DFT results

Formula & Space group & Case & Functional & E$_{vac}$ − E$_{VBM}$ [eV] \\
\hline
CaTa$_{2}$O$_{6}$ & C2/m & (010) face, terminated by CaTa$_{2}$O$_{6}$ over CaTa$_{2}$O$_{6}$, from the bulk band edges & r2SCAN & 7.1 \\
G-La2Si2O7 & P21/c & (10-2) surface, ending in La over 2 O, from the bulk band edges & HSE06 & 5.9 \\